According to PET-MAD (a learned potential), a Σ17(410) grain boundary in Cu with C in hole 3 and S for its tight atom has an E_seg per defect of -0.622 eV, a grain boundary formation energy of 0.199 J/m^2 and an excess volume Vex of 0.954 Å. According to DFT (r2SCAN), a Σ13(510) tungsten grain boundary with sulfur occupying interstice 1 in a cell enlarged by a factor of 2 has an E_seg per defect of -3.78 eV, an excess volume Vex of 0.423 Å and an area-specific resistance (ASR) of 1.070 fΩ m². At the PET-MAD (a learned potential) level, the Σ5(210) GB of Cu with the loose-site Cu atom replaced by S shows an E_seg per defect of -1.01 eV, a grain boundary formation energy of -0.166 J/m^2 and an excess volume Vex of 1.27 Å. According to DFT (r2SCAN), the Cu Σ5(210) GB with a vacancy at its small-volume site (2× supercell) has an E_seg per defect of -1.04 eV, a grain boundary formation energy of 1.08 J/m^2, an excess volume Vex of 0.302 Å and an area-specific resistance (ASR) of 0.175 fΩ m². According to PET-MAD (a learned potential), a Σ9(221) grain boundary in Cu with O in hole 1 and O in hole 2 and S for its tight atom has an E_seg per defect of -0.436 eV, a grain boundary formation energy of -0.218 J/m^2 and an excess volume Vex of 1.88 Å. At the PET-MAD (a learned potential) level, a Σ7 (123) boundary in tungsten with carbon occupying interstitial position 1 shows an E_seg per defect of -2.14 eV and an excess volume Vex of 0.446 Å. At the PET-MAD (a learned potential) level, the S-doped Mo Σ17(334) grain boundary (interstitial positions 1 and 3 both occupied) shows an E_seg per defect of -2.04 eV and an excess volume Vex of 0.918 Å. According to PET-MAD (a learned potential), a Σ13(510) Mo grain boundary with O at interstitial site 1 and O substituted at the tight site has an E_seg per defect of -2.16 eV and an excess volume Vex of 0.743 Å.